First-principles data

double perovskite Ca2CoReO6 by r2SCAN+U -> cell volume per atom 11.6 Å3/atom
Pb2MoO5 in C2/m by hybrid DFT (HSE06) -> calculated direct band gap 4.27 eV, density 6.77 g/cc, decomposition energy (negative if stable) -16 meV/atom; vs experiment: density = 7.1 g/cm³ (single crystal)